| formula | functional | transistor threshold voltage V_TH [V] |
|---|---|---|
| MoC/2.2 nm HfO2/0.5 nm SiO2 gate stack whose O layer contains 1 C and 2 N | drift-diffusion with the PBEsol/HSE06 barrier | 0.309 |